compound & space group & case & functional & remark & result & observed \\
\hline
PbSn$_{3}$MgSe$_{5}$ & Cm, #8 & +0.5% [001] uniaxial strain & HSE & - & a-axis length 13.98 Å; b-axis lattice constant 4.199 Å; lattice constant c 10.47 Å; density 6.117 g cm⁻³; nearest-neighbor distance averaged over all atoms 2.832 Å; d$_{min}$(Mg–first shell) 2.742 Å & - \\
Co$_{3}$Ru$_{3}$Mo$_{2}$ & Amm2, #38 & - & GGA-PBEsol & - & a-axis length 4.178 Å; b-axis lattice constant 5.288 Å; lattice constant c 9.089 Å; density 11.11 g cm⁻³; nearest-neighbor distance averaged over all atoms 2.543 Å & - \\
CF4 & Fdd2 & - & rev-vdW-DF2 & doubtful & a-axis length 8.545 Å; b-axis lattice constant 14.49 Å; lattice constant c 4.224 Å & - \\
c-boron nitride & - & under biaxial strain of -1% in the (111) plane & GGA-PBEsol & - & a-axis length 3.586 Å; density 3.576 g cm⁻³; nearest-neighbor distance averaged over all atoms 1.549 Å; d$_{min}$(N–first shell) 1.549 Å; maximum first-shell N–neighbour separation r$_{max}$ 1.563 Å; lattice strain perpendicular to the (111) planes 0.165 % & unstrained BN (cubic (β), F-43m): density = 3480 kg/m³; unstrained BN (zincblende, F-43m): a = 3.615 Å (298 K) \\